## Mo (space group Im-3m), Ru-F pair (Ru on Mo's site and F off-centre on a vacant Mo site), 108-site supercell, 3.45 Å apart, on lattice sites 2.73 Å apart, sharing no host neighbours, F beside 5 Mo
DFT-r2SCAN results
relaxation volume change ΔV$_{rel}$ on pairing: -0.2 Å³
largest shift in position of any host atom: 0.10 angstrom
q$_{Bader}$(Ru): -0.79 e
closest Ru-Mo contact: 2.68 angstrom
displacement of Ru from the ideal lattice site: 0.03 angstrom
q$_{Bader}$(F): -0.79 e

## Ru (space group P6$_{3}$/mmc), Si_Ru–Si_Ru defect pair, pair at r = 5.02 Å, sites 5.06 Å apart in the undistorted lattice, 1 matrix atom neighbouring both, periodic cell of 96 sites
DFT-r2SCAN results
relaxation volume change ΔV$_{rel}$ on pairing: -0.1 Å³
largest shift in position of any host atom: 0.02 angstrom
q$_{Bader}$(Si): 0.34 e
closest Si-Ru contact: 2.63 angstrom
displacement of Si from the ideal lattice site: 0.02 angstrom

## Nb (space group Im-3m), Ta-O pair (Ta on Nb's site and interstitial O), 108-site supercell, 5.07 Å apart, sharing 1 host neighbour, O beside 6 Nb
DFT-r2SCAN results
relaxation volume change ΔV$_{rel}$ on pairing: -0.1 Å³
largest shift in position of any host atom: 0.40 angstrom
q$_{Bader}$(Ta): -0.12 e
closest Ta-Nb contact: 2.85 angstrom
displacement of Ta from the ideal lattice site: 0.12 angstrom
q$_{Bader}$(O): -1.38 e

## Rh (space group Fm$\bar{3}$m), Mn_Rh–Mn_Rh defect pair, supercell of 108 sites, antiferromagnetically aligned pair, relaxed distance 2.71 Å, unrelaxed 2.69 Å, 4 shared host neighbours
DFT-r2SCAN results
relaxation volume change ΔV$_{rel}$ on pairing: 0.0 Å³
largest shift in position of any host atom: 0.01 angstrom
q$_{Bader}$(Mn): 0.85 e
closest Mn-Rh contact: 2.68 angstrom
displacement of Mn from the ideal lattice site: 0.01 angstrom

## Al$_{2}$Cu (space group I4/mcm), Mn_Cu-F_i pair, θ structure, 96-site cell, d = 3.31 Å, 1 host atom neighbouring both, F with 2 Al neighbours
DFT-r2SCAN results
relaxation volume change ΔV$_{rel}$ on pairing: 0.1 Å³
largest shift in position of any host atom: 0.45 angstrom
closest Mn-Cu contact: 2.42 angstrom
displacement of Mn from the ideal lattice site: 0.04 angstrom
closest F-Al contact: 1.77 angstrom

## Co (space group Fm3̄m), C-O interstitial pair, 108 sites, d = 2.58 Å, 2 shared host neighbours, C 6-fold and O 6-fold coordinated by Co, antiparallel magnetic moments
DFT-r2SCAN results
relaxation volume change ΔV$_{rel}$ on pairing: 0.2 Å³
largest shift in position of any host atom: 0.22 angstrom
q$_{Bader}$(C): -0.95 e
closest C-Co contact: 1.85 angstrom
q$_{Bader}$(O): -1.15 e
closest O-Co contact: 1.91 angstrom

## AlNi (space group Pm$\bar{3}$m), Ru_Ni–O_Ni pair (with O off-center), CsCl-type, supercell with 108 lattice sites, 4.04 Å apart after relaxation, sites 2.86 Å apart in the perfect lattice, no host neighbours in common, O next to 4 Al and 1 Ni atoms
DFT-r2SCAN results
relaxation volume change ΔV$_{rel}$ on pairing: 0.2 Å³
largest shift in position of any host atom: 0.28 angstrom
q$_{Bader}$(Ru): -3.40 e
closest Ru-Al contact: 2.50 angstrom
displacement of Ru from the ideal lattice site: 0.03 angstrom
q$_{Bader}$(O): -1.71 e